First-principles data

Crystal; Case; Method; Remark; Infrared intensity I⊥ (per cell, field perpendicular to the surface plane) [km/mol]
OH-terminated amorphous SiO2 (4.1 OH nm⁻²); "band of the Si-O stretch of OH bonded to Si (mixed with the bend of OH bonded to Si; motion of the slab's own bonds; the higher in wavenumber of 2 such; one mode per cell) at the reacting site after the step O-H* + SiMe3(OEt) → O-SiMe2(OEt)* + CH4, simulation cell of 1.5 nm²"; rev-vdW-DF2; "not checked against measurements; one small patch, and a learned potential made the glass; the product may have lower forms"; 92